First-principles data

With LDA, we obtain for ZrHfAlC (space group P-3m1, No. 164) (at the lattice parameters of ZrNbAlC) a density of electronic states g(E) within roughly 0.2 eV on either side of the Fermi level of 0.365 states/eV per atom.